Simulation summary

the first intermediate in the cleavage of the Al–P bond of the AlP cluster model AlCl2(H2O)-PH2 by HF in aqueous solution (3 further explicit waters, etchant at 1 mol/L, a path on which the metal first binds the new group; at this point: with the bond whole and no new group other than water on the metal) was studied in ωB97M-V/SMD//B3LYP-D4, where its Wiberg bond order between the central Al and the leaving P equals 0.47, its intrinsic atomic orbital (IAO) charge on the Al center equals 1.10 e and its intrinsic atomic orbital (IAO) charge of the departing phosphorus equals 0.24 e.